DFT results

interstitial hydrogen in amorphous indium gallium zinc oxide (In:Ga:Zn = 5:1:6) by HSE06 (relaxed in HSE06) (remark: a learned potential made the glass; probably too shallow; leaves out levels buried in the valence band) -> σ(occupied KS H level) over sites, q = -1 0.12 eV
interstitial hydrogen in amorphous indium gallium zinc oxide (In:Ga:Zn = 1:1:4) by HSE06 (remark: a learned potential made the glass; probably too shallow; leaves out levels buried in the valence band) -> σ(occupied KS H level) over sites, q = -1 0.20 eV